When IPdTe [P4$_2$/mmc, No. 131] is calculated with SevenNet-0 (machine-learned potential), the formation enthalpy is -0.41 eV atom⁻¹.
When GeHfSiTa$_2$ [Pmc2$_1$, No. 26] is calculated with GGA-PBEsol, the bulk elastic modulus is 192 GPa.
We ran BEEF-vdW on a neutral K-site vacancy in Ag$_2$KP$_2$Rb$_3$ [Pm, No. 6] (32-atom cell, from the pure elements) (remark: doubtful: it includes the strain energy of another functional's geometry) and found that its energy of formation is 1.10 eV.
We ran GGA-PBEsol on the (001) surface of CrAsSe [P213] (12.1 Å film) and found that its net magnetic moment μ is 1.00 μ_B/atom.
When Ag$_3$Cu$_4$ [R3, No. 146] is calculated with SCAN+rVV10 (remark: doubtful: it includes the strain energy of another functional's geometry), the formation enthalpy is 0.11 eV atom⁻¹.
We ran HSE on neutral Au on the Pd site in Au$_5$Pd$_2$Zn [Pbam, No. 55] (32-atom cell, from the pure elements) (remark: doubtful: it includes the strain energy of another functional's geometry) and found that its energy of formation is 0.62 eV.
When neutral O in an interstitial position in Mo$_2$NbS$_8$Ti [Imm2, No. 44] (24-atom cell, from the pure elements) is calculated with GAM (remark: doubtful: it includes the strain energy of another functional's geometry), the energy of formation is -0.21 eV.
We ran HSE on the Ge$_2$HfNi$_2$ (100) surface [I4/mmm, No. 139] (5.7 Å film) and found that its work function is 4.58 eV.
When the AsCsZn (010) surface [C2/m, No. 12] (6.3 Å film) is calculated with HSE, the electron affinity χ is 2.57 eV.
When C$_3$Hf$_2$Ru$_9$Zr [P$\bar{3}$m1, No. 164] is calculated with optB86b-vdW, the density of states N(E) averaged over approximately E$_F$ ± 0.4 eV is 0.337 states/eV per atom.
We ran rVV10 on Ti2ZrMoSe8 [C2/m] and found that its density of states N(E) averaged over approximately E$_F$ ± 0.4 eV is 0.473 states/eV per atom, its shear modulus (VRH average) is 21.94 GPa, its polycrystalline Young's modulus (Hill) is 54.57 GPa, its largest atomic spin magnetic moment is 1.157 μB and its Voigt-Reuss-Hill Poisson ratio ν$_{VRH}$ is 0.243.
We ran PET-MAD-S 1.6 (machine-learned potential) on Bi$_2$Sc$_2$SeTe [P4mm, No. 99] and found that its ΔH$_{mix}$ relative to ScBiTe (P4/nmm) and ScBiSe (P4/nmm) is 18.66 meV/atom.
We ran PET-OMAD-S (machine-learned potential) on PtScZn [P$\bar{6}$2m, No. 189] and found that its shear modulus (VRH average) is 32.45 GPa, its polycrystalline Young's modulus (Hill) is 89.52 GPa, its single-crystal elastic constant C11 is 175.4 GPa, its single-crystal elastic constant C12 is 110.9 GPa, its single-crystal elastic constant C13 is 109.1 GPa and its single-crystal elastic constant C33 is 126.9 GPa.
When a 2D sheet of FeS$_6$Ta$_2$ [C2/m, No. 12] (1 layer) is calculated with HSE, the net magnetic moment μ is 0.22 μ_B/atom.
When PS$_4$V [C2/m, No. 12] is calculated with rVV10, the atomic volume is 20.3 Å^3/atom.
When Pt-site vanadium in PtS$_6$Zr$_2$ [P$\bar{3}$m1, No. 164] (1 in 4) is calculated with r²SCAN, the M$_{tot}$ per cell is 1 μB and the largest atomic spin magnetic moment is 1.295 μB.
We ran r2SCAN+SOC on neutral Tl on the Zr site in PbS$_4$Tl$_2$Zr [C2/c, No. 15] (32-atom cell, from the pure elements) (remark: doubtful: it includes the strain energy of another functional's geometry) and found that its energy of formation is 5.92 eV.
We ran GGA-PBEsol on O$_4$WZr [I4$_1$/amd, No. 141] and found that its calculated band gap E$_g$ is 0.00 eV.
When neutral Mg on the Zr site (site 2 of 2) in MgNZr$_3$ [Pmmm, No. 47] (30-atom cell) is calculated with HISS, the density of states N(E) averaged over approximately E$_F$ ± 0.4 eV is 0.428 states/eV per atom.
When Co$_8$Ga$_7$Ni [I4/mmm, No. 139] (close pair) is calculated with r2SCAN+rVV10 (remark: doubtful: it includes the strain energy of another functional's geometry), the E(pair) − E(isolated defects) is -0.340 eV.
We ran GGA-PBEsol on InGaCuO4 [Cm] and found that its net magnetic moment μ is 0.14 μ_B/atom.
When the Mo$_5$Nb$_4$Ta (110) surface [P4/mmm, No. 123] (9.0 Å film) is calculated with HSE, the calculated band gap E$_g$ is 0.00 eV.
When the GaHRbSb (11$\bar{2}$0) surface [P3m1, No. 156] (4.4 Å film) is calculated with GGA-PBEsol, the E$_{surf}$ is 0.38 J m⁻².
We ran LDA on the (110) surface of TiNb [Pm-3m] (13.7 Å film) and found that its density of states N(E) averaged over approximately E$_F$ ± 0.2 eV is 1.737 states/eV per atom.
When Ba2Sr2Se3Te [I4/mmm] is calculated with HSE, the bulk elastic modulus is 38 GPa.
We ran GGA-PBEsol on BrCs$_2$I$_3$ [Cm, No. 8] and found that its calculated band gap E$_g$ is 1.87 eV.
When the (100) surface of IrPt8 [I4/mmm] (8.3 Å film) is calculated with v2-sregTM, the work function is 5.45 eV.
When Fe$_2$NiPd$_3$ [C2/m, No. 12] is calculated with r²SCAN, the net magnetic moment μ is 1.42 μ_B/atom.
We ran rVV10 on a 2D sheet of CdH$_3$I$_3$S [P1, No. 1] (4 layers) and found that its calculated lowest direct bandgap is 0.821 eV.
We ran MVS on N-site C (site 2 of 3) in Al$_2$B$_4$N$_5$P [P1, No. 1] (1 in 15) and found that its M$_{tot}$ per cell is 0.999 μB and its largest atomic spin magnetic moment is 0.118 μB.
We ran PBEsol+DMFT on the CuF$_6$LiNa (11$\bar{2}$0) surface [P312, No. 149] (5.0 Å film) and found that its largest lasting magnetic moment of any d shell in the paramagnetic regime is 1.786 μB and its largest equal-time local magnetic moment of any d shell is 1.835 μB.
When neutral Sb on the Ga site (site 4 of 6) in AlGa$_6$Sb$_7$ [Cm, No. 8] (42-atom cell) is calculated with r²SCAN (remark: doubtful), the M$_{tot}$ per cell is 0.433 μB and the largest atomic spin magnetic moment is 0.057 μB.